DFT results

r2SCAN+rVV10 gives Tl2USb2S6 [P-1] a Tl 6s electron count per atom (filled states) of 1.9, a VBM-referenced center of mass of the occupied Tl 6s partial DOS of -4.68 eV, a Tl 6p electron count per atom (filled states) of 0.9, a U 6d electron count per atom (filled states) of 2.3, a U 5f electron count per atom (filled states) of 2.9 and a VBM-referenced center of mass of the occupied U 5f partial DOS of -0.63 eV.